Calculated properties

When LaPdSn3 [Cmmm, orthorhombic] is calculated with r2SCAN, the interband ε2 averaged over 800–2500 nm is 28.